Simulation summary

Q: What does transition-state theory on HSE06-D3(BJ)//r²SCAN+rVV10 give for trimethylgallium adsorbed on a full inhibitor layer of butanethiol (bound by BuSH + OH* → C4H9S* + H2O; 3.3 per nm²) on amorphous HfO2 with 6.7 OH per nm² (1.19 nm² cell, gas at 10 Pa) (remark: not checked against measurements; one patch of a glass that a learned potential made; with estimated vibrations)?
A: The log10(equilibrium coverage) of the molecularly adsorbed species at 250 °C, as a fraction of sites and with reactions neglected is -5.8.

Task: estimate the transition-state theory on optB88-vdW//r²SCAN+rVV10 result for MoOF4 adsorbed on a full inhibitor layer of butanethiol (bound by BuSH → C4H9S* + ½ H2; 6.1 per nm²) on bare (110) face of tungsten (1.48 nm² supercell, gas pressure 10 Pa) (remark: not checked against measurements; the adsorbed precursor is ionized, so this holds only at about one per cell; with estimated vibrations).
Answer: log10(equilibrium coverage) of the molecularly adsorbed species at 400 °C, as a fraction of sites and with reactions neglected -3.7

Q: What does transition-state theory on optB88-vdW//r²SCAN+rVV10 give for MoO2Cl2 adsorbed on a full inhibitor layer of methanesulfonic acid (bound by MeSO3H → CH3SO3* + ½ H2; 5.6 per nm²), less one molecule per cell, on clean TiN (100) facet (1.78 nm² supercell, gas pressure 10 Pa) (remark: not checked against measurements; its electronic state is in doubt; with estimated vibrations)?
A: The log10(equilibrium coverage) of the molecularly adsorbed species at 400 °C, as a fraction of sites and with reactions neglected is -4.1.

Task: estimate the transition-state theory on ωB97M-V//r²SCAN+rVV10 result for tris(tert-butoxy)(hydroxy)silane adsorbed on a full inhibitor layer of (dimethylamino)trimethylsilane (bound by SiMe3(NMe2) + H* → SiC3H9* + C2H7N; 2.8 per nm²) on amorphous SiO2 with 4.1 OH per nm² (1.45 nm² cell, gas at 10 Pa) (remark: not checked against measurements; one patch of a glass that a learned potential made; the slab has a lower form; with estimated vibrations).
Answer: log10(equilibrium coverage) of the molecularly adsorbed species at 250 °C, as a fraction of sites and with reactions neglected -8.6

Task: estimate the transition-state theory on rev-vdW-DF2//r²SCAN+rVV10 result for (cyclopentadienyl)trimethoxohafnium adsorbed on a full inhibitor layer of acetylacetone (enol) (bound by Hacac → C5H7O2* + ½ H2; 2.7 per nm²), less one molecule per cell, on bare Cu(111) (1.48 nm² cell, gas at 10 Pa) (remark: not checked against measurements; the inhibitors move aside, over an unknown barrier; with estimated vibrations).
Answer: log10(equilibrium coverage) of the molecularly adsorbed species at 250 °C, as a fraction of sites and with reactions neglected -12.8